Crystal  System  Functional  Remark  Lower limit of log10 of the uptake rate on Mo(110) over that on H-terminated SiC (400 °C)  Lower limit of log10 of the uptake rate on Mo(110) over that on H-terminated SiC (550 °C)  Upper limit of log10 of the uptake rate on Mo(110) over that on H-terminated SiC (400 °C)  Upper limit of log10 of the uptake rate on Mo(110) over that on H-terminated SiC (550 °C)
bare Mo(110) versus 4H-SiC(0001), with one H on each top Si atom  initial uptake of MoO2Cl2 with no inhibitor, precursor supplied at 10 Pa  transition-state theory on rev-vdW-DF2//r²SCAN+rVV10 (no better than guessing on published processes)  this method missed its lab check on sticking probabilities; first steps on ideal surfaces, not a film's selectivity; the limits are for a further step that takes 1 s or no time; this approach missed its lab check on selectivity; uptake on Mo(110) may be too high  11.6  10.3  13.5  14.1